We ran MGGAC on Ni7Ir [P4/mmm] and found that its net magnetization is 0.68 μ_B/atom.